DFT results

Compound & System & Method & Remark & Quadrupole coupling C_Q of ¹⁷O [MHz] \\
\hline
amorphous InGaZnO_x (In/Ga/Zn molar ratio 3/2/1) & O atom (bonded to 2 In and 1 Ga; 2.74 Å from the defect) at an O vacancy holding one H (charge -1; as H on metal; the missing O was bonded to 2 In and 2 Ga; nearest metals Ga at 1.7 Å, Ga at 1.9 Å, In at 2.9 Å, In at 3.4 Å and In at 3.4 Å) & LAK on r2SCAN geometries & such values missed their lab check; a learned potential made the glass; it may ionize in a larger cell; metals trap two of the electrons, and in HSE06 such forms are almost never as stable as charge +1; includes a lasting rearrangement of the glass & 5.30 \\